compound; space group; system; theory; result
TiLiO2; R3m, no. 160; -; GGA-PBEsol; "density of states within about 0.2 eV of the Fermi level 0.370 states/eV per atom; mean Fermi velocity 4.087 10⁵ m/s"
Ni6FeMn; P4/mmm, no. 123; +3% uniaxial strain along [001]; GGA-PBEsol; "density of states within about 0.2 eV of the Fermi level 0.732 states/eV per atom; spin polarisation near the Fermi level -33.43 %; largest spin moment on one atom 3.053 μB"
ZrTiN2; P4/mmm; -; LAK; "density of states within about 0.2 eV of the Fermi level 0.421 states/eV per atom; mean Fermi velocity 7.237 10⁵ m/s"
TaWMoS6; -; sheet; LDA; density of states within about 0.2 eV of the Fermi level 0.345 states/eV per atom